amorphous-phase Ga2O3, O atom (bonded to 3 Ga; 3.46 Å from the defect) (the higher in coupling of 2 such) at interstitial H (charge +1; as a hydroxyl; nearest metals Ga at 2.4 Å, Ga at 2.4 Å, Ga at 2.5 Å, Ga at 2.5 Å and Ga at 2.6 Å) by r²SCAN (remark: such values missed their lab check; a learned potential made the glass) -> ¹⁷O quadrupole coupling constant (C_Q) 5.33 MHz, EFG tensor asymmetry 0.14
polar orthorhombic (Pca21) Hf0.5Zr0.5O2 with Ba on 3.12% of the cation sites and compensating vacancies on 1.56% of the O sites, clamped to the polar phase's (001) plane at +2% biaxial strain, in its own lowest orientation, one quasi-random Zr16Hf15BaO63 cell by r²SCAN+rVV10 -> average AIM (Bader) charge of Ba 1.54 e, average AIM (Bader) charge of Hf 2.73 e, average AIM (Bader) charge of Zr 2.68 e, average AIM (Bader) charge of O -1.35 e
ordered Mg0.125Zn0.875Se (F-43m), zinc-site cadmium, chemically ordered alloy, 4b site, 4 Se neighbors, mean bond length 2.47 Å by DD-RSH-CAM -> Cd–Se nearest-neighbour bond length for charge 0 2.59 Å, off-centre displacement of the Cd atom at charge 0 0.02 Å
HfSiO4 (I41/amd), Ti on Hf's site, net spin 1 μB at charge -1 and 2 μB at charge -2 by HISS (remark: such values missed their lab check) -> Franck–Condon relaxation energy in charge state -1 after a vertical transition from charge state -2 1.24 eV, electron–phonon coupling strength (Huang–Rhys factor) in charge state -1, from the geometry of charge state -2 25, energy of the effective phonon mode at charge -1, 1D configuration coordinate for the -1/-2 transition 44 meV, Franck–Condon relaxation energy in charge state -2 after a vertical transition from charge state -1 1.28 eV, electron–phonon coupling strength (Huang–Rhys factor) in charge state -2, from the geometry of charge state -1 27, energy of the effective phonon mode at charge -2, 1D configuration coordinate for the -1/-2 transition 40 meV
AlH2* + NiCl2* -> AlH2Cl* + NiCl* on Al-terminated Ni2Al3 (10-11) by rev-vdW-DF2 (remark: this method puts whole depositions too far uphill) -> reaction energy E_rxn, non-interacting separate adsorbates -0.13 eV
gallium monophosphide (GaP), gallium-site arsenic, net spin moment: 0 μB for charge 0, 1 μB for charge -1 by HSE06 (remark: such values missed their lab check) -> Franck–Condon relaxation energy in charge state 0 after a vertical transition from charge state -1 0.64 eV, electron–phonon coupling strength (Huang–Rhys factor) in charge state 0, from the geometry of charge state -1 37, energy of the effective phonon mode at charge 0, 1D configuration coordinate for the 0/-1 transition 17 meV, energy of the effective phonon mode at charge -1, 1D configuration coordinate for the 0/-1 transition 8 meV
single Br atom on free-standing 1L h-BN with a single B vacancy rimmed by 3 substitutional O atoms by r²SCAN+rVV10 (remark: r2SCAN+rVV10 missed the one such barrier measured; bonds of the sheet break open; the atom probably desorbs more easily than it passes) -> sheet-crossing barrier Eb referenced to the landing site 4.88 eV
amorphous-phase In2O3, In atom (bonded to 6 O; 2.83 Å from the defect) at interstitial H (charge -1; as a hydroxyl; nearest metals In at 2.6 Å, In at 2.7 Å, In at 2.8 Å, In at 2.8 Å and In at 2.9 Å) by r²SCAN (remark: such values missed their lab check, which had only other elements; a learned potential made the glass; metals trap two of the electrons, and in HSE06 such forms are almost never as stable as charge +1; includes a lasting rearrangement of the glass) -> ¹¹⁵In quadrupolar coupling constant C_Q -280 MHz, EFG tensor asymmetry 0.42